Crystal  Case  Method  Remark  Result
hydrolytic cleavage of the silicon–oxygen bond of the SiO2 model compound Si(OSiH3)3-OSiH3 facilitated by aqueous H3PO4  direct mechanism with no adduct intermediate, 3 additional explicit waters, etchant concentration 1 mol/L  ωB97M-V/C-PCM//B3LYP-D4  this method missed its lab check; the change with temperature is unreliable  common logarithm of the transition-state theory (TST) rate per bond per second in 1 molar etchant at 80 °C -4.9; common logarithm of the transition-state theory (TST) rate per bond per second in 1 molar etchant at 160 °C -3.9
Si-N bond scission by aqueous HF in SiF3-NHSi(OH)3 (a model cluster for Si3N4)  3 additional explicit H₂O, etchant at 1 mol L⁻¹, associative reaction path  ωB97M-V/C-PCM//B3LYP-D4  this method missed its lab check; the change with temperature is unreliable; ωB97M-V's Si-N barriers are far below those from measured etch rates  common logarithm of the transition-state theory (TST) rate per bond per second in 1 molar etchant at 80 °C 6.1
Si–N bond cleavage by aqueous OH⁻ in the silicon nitride cluster model Si(NHSiH3)2F-NHSiH3  3 additional explicit H₂O, etchant at 1 mol L⁻¹, associative reaction path  PBE0-D3(BJ)/SMD//B3LYP-D4  this method missed its lab check; the change with temperature is unreliable; ωB97M-V's Si-N barriers are far below those from measured etch rates  common logarithm of the transition-state theory (TST) rate per bond per second in 1 molar etchant at 80 °C 2.7
aqueous Sc(OH)F(H2O)-OSc(OH)2(H2O) + HF + H3O⁺ reaction (Sc–O cleavage, Sc2O3 cluster model)  extra explicit H2O: 3, etchant: 1 mol/L, preassociated, pathway: metal binds incoming ligand first  PBE0-D3(BJ)/SMD//B3LYP-D4  this method missed its lab check; the change with temperature is unreliable; the metal has fewer neighbors than in many solids, so may react far more easily than its film; the metal may hold too few waters; ωB97M-V's barriers on metals are below measured ones; forms with a further bridge, which can be much lower, were left out  log₁₀(k_TST/s⁻¹) per bond (80 °C, [preassociated etchant] = 1 M) 6.6
the aqueous cleavage of the Si-O bond of SiH-O at a corner of the cage Si4O6, whose other corners bear H (a cluster model of hydrogen silsesquioxane) by acid hydrolysis with H3O⁺  3 further explicit waters, etchant at 1 mol/L, associative path  LC-ωPBE-D3(BJ)/SMD//B3LYP-D4  this method missed its lab check; the change with temperature is unreliable; probably too high, as the hydronium must stay beside the bond  common logarithm of the transition-state theory (TST) rate per bond per second in 1 molar etchant at 80 °C 1.6; common logarithm of the transition-state theory (TST) rate per bond per second in 1 molar etchant at 160 °C 1.8
the aqueous oxidation of the Si-Ge bond of SiH(OH)2-GeH3 (a cluster model of SiGe) by H2O2  3 further explicit waters, etchant at 1 mol/L, multistep oxidation  PBE0-D3(BJ)/SMD//B3LYP-D4  this method missed its lab check; the change with temperature is unreliable; ωB97M-V's barriers for Ge and SiGe are far above those from measured etch rates  common logarithm of the transition-state theory (TST) rate per bond per second in 1 molar etchant at 80 °C 0.0
cleavage of the In–O bond by H2O2 (O–O bond retained) in water for the In(OH)F(H2O)-OIn(OH)2(H2O) cluster model of In2O3  1 M etchant, 3 more waters treated explicitly, bond from the metal to the incoming group forms first  r²SCAN-D4/SMD//B3LYP-D4  this method missed its lab check; the change with temperature is unreliable; the metal has fewer neighbors than in many solids, so may react far more easily than its film; the metal may hold too few waters; ωB97M-V's barriers on metals are below measured ones; forms with a further bridge, which can be much lower, were left out  common logarithm of the transition-state theory (TST) rate per bond per second in 1 molar etchant at 80 °C 6.0
breaking of the Si-Ge bond in a cluster model of SiGe, SiH2(OH)-GeH3, on reaction with F⁻ in the aqueous phase  3 additional explicit H₂O, etchant at 1 mol L⁻¹, associative reaction path  LC-ωPBE-D3(BJ)/SMD//B3LYP-D4  this method missed its lab check; the change with temperature is unreliable; rough, as its top isn't a saddle; ωB97M-V's barriers for Ge and SiGe are far above those from measured etch rates  common logarithm of the transition-state theory (TST) rate per bond per second in 1 molar etchant at 80 °C 2.5